{"formula": "amorphous InGaZnO4 (a-InGaZnO4)", "case": "In atom (bonded to 5 O; 2.59 Å from the defect) at interstitial H (charge +1; as a hydroxyl; nearest metals Zn at 2.5 Å, Ga at 2.5 Å, In at 2.6 Å, In at 3.4 Å and In at 3.4 Å)", "xc": "LAK on r2SCAN geometries", "remark": "such values missed their lab check, which had only other elements; a learned potential made the glass", "indium-115 quadrupolar coupling C_Q [MHz]": 240}